At the r²SCAN level, Y migration by the vacancy mechanism in RhAl [Pm-3m] (on Rh's site, paired with a vacancy of Rh) shows a Bader charge on Y at the saddle point of 1.32 e, a magnetic moment of Y at the transition state of 0 μB, a defect relaxation volume in the saddle-point configuration of 19.5 Å^3, a minimum Y-Al distance at the transition state of 2.76 Å and a minimum Y-Rh distance at the transition state of 2.93 Å.
At the r²SCAN level, Y migration by the vacancy mechanism in ZrN [Fm-3m] (on Zr's site, paired with a vacancy of Zr) shows a Bader charge of Y in the lowest-energy configuration of 1.80 e, a μ(Y) in the lowest-energy state of 0 μB, a relaxation volume in the lowest-energy state of 0.9 Å^3 and a shortest Y–N interatomic distance in the most stable configuration of 2.35 Å.
According to r²SCAN, vacancy-mediated yttrium diffusion in Mo (molybdenum) [Im-3m] (replacing molybdenum, with a molybdenum-site vacancy as its partner) has a Bader charge of Y in the lowest-energy configuration of 1.32 e, a μ(Y) in the lowest-energy state of 0 μB, a relaxation volume in the lowest-energy state of 2.1 Å^3 and a shortest Y–Mo interatomic distance in the most stable configuration of 2.77 Å.